Simulation summary

Task: estimate the r2SCAN result for Na on Al's site in α-Al2O3 (R-3c) (charge -2) (remark: such values missed their lab check).
Answer: O 1s binding-energy shift from the defect-free crystal in the initial-state approximation (average of 3 atoms 2.0 Å from the defect center) -1.97 eV, O 1s binding-energy shift from the defect-free crystal in the initial-state approximation (average of 3 atoms 2.2 Å from the defect center) -1.70 eV, O 1s binding-energy shift from the defect-free crystal in the initial-state approximation (average of 2 atoms 3.2 Å from the defect center) -0.75 eV and initial-state ΔBE(O 1s) vs. defect-free crystal (single atom at r = 4.2 Å from defect center) -0.99 eV

Q: What does r2SCAN give for the sulfur-arsenic pair (S_{O}–As_{Si}) in alpha-quartz SiO2 (charge -1) (remark: such values missed their lab check)?
A: The O 1s binding-energy shift from the defect-free crystal in the initial-state approximation (average of 2 atoms 3.9 Å from the defect center) is -0.80 eV, the O 1s binding-energy shift from the defect-free crystal in the initial-state approximation (average of 2 atoms 4.2 Å from the defect center) is -0.67 eV and the initial-state ΔBE(O 1s) vs. defect-free crystal (single atom at r = 4.5 Å from defect center) is -0.96 eV.

Q: What does r2SCAN give for lithium substituting for hafnium in m-HfO2 (charge -3) (remark: such values missed their lab check)?
A: The initial-state ΔBE(O 1s) vs. defect-free crystal (single atom at r = 2.6 Å from defect center) is -1.21 eV, the initial-state ΔBE(O 1s) vs. defect-free crystal (single atom at r = 3.6 Å from defect center) is -0.57 eV and the initial-state ΔBE(O 1s) vs. defect-free crystal (single atom at r = 3.7 Å from defect center) is -0.51 eV.